Calculated properties

hcp Cu(0001) slab, slab thickness = 6.4 Å / rSCAN / WF 4.92 eV [experimental value: Cu (Fm-3m): work function = 4.5 eV (approximate)]
TiZrN(010) slab [Cmmm], slab thickness = 11.5 Å / PBE / WF 3.32 eV
hexagonal GeSb₂Te₄(101̄1) slab [R3̄m], slab thickness = 3.7 Å / PBE / WF 4.88 eV
MgLiN(001) slab [Pnma], slab thickness = 5.0 Å / PBE / WF 2.69 eV
Ti2CrSi6 [C222], (001) surface, 19.3 Å film / PBEsol (remark: doubtful) / WF 3.46 eV
InPt₄Sb(010) slab [C2/m], slab thickness = 5.9 Å / r2SCAN / WF 4.83 eV
Bi₄GaIn₃(001) slab [I4̄2m], slab thickness = 9.8 Å / PBEsol / WF 4.37 eV
Zr₂HfN₃(101̄0) slab [P3̄m1], slab thickness = 5.5 Å / PBEsol / WF 3.81 eV